DFT results

Calculations on Ta impurity at the Sigma 11 (113) symmetric tilt boundary about [1-10] in fcc Rh (1 solute atom per 0.84 nm²) with r2SCAN (remark: not checked against measurements) yield a surface segregation energy from a substitutional site in bulk Rh, solute left at its as-cleaved site (negative if bound) of 0.01 eV.

With r²SCAN+rVV10, we obtain for Cl at the coincidence interface of Rh(111) with two sheets of graphene (one solute atom per 0.81 nm², matched at 13:16 surface cells, rotated by 13.9°, graphene strained by -1.6% and -1.6%) (remark: not checked against measurements; an idealized interface, with no sites tried inside the graphene; the host has moments that may be an artifact) a solute free-surface segregation energy, Rh fracture surface vs bulk Rh substitutional site (negative if favourable) of -5.07 eV.